{"compound": "zinc-blende gallium(III) arsenide", "system": "O_As center, charge +1, C3v symmetry, local vibrational mode: the highest of 2, 2-fold degenerate", "method": "DFT (r2SCAN)", "harmonic ¹⁶O → ¹⁸O isotope shift for the defect O atom [cm⁻¹]": -20.6}